Simulation summary

harmonic transition-state theory on RPBE//rev-vdW-DF2 run on formation of cyclo[C(CH2CH3)(O)CCHCHCH]* and H* from cyclo[C(CH2CH3)(O)CHCHCHCH]* on the Ru(10-15) facet finished: log₁₀ of the forward rate constant kf (s⁻¹) at 200 °C = 5.1, log₁₀ of the forward rate constant kf (s⁻¹) at 300 °C = 6.5, log₁₀ of the forward rate constant kf (s⁻¹) at 400 °C = 7.4, base-10 logarithm of the per-site reverse rate constant in s⁻¹ at 300 °C and unit coverages = 6.3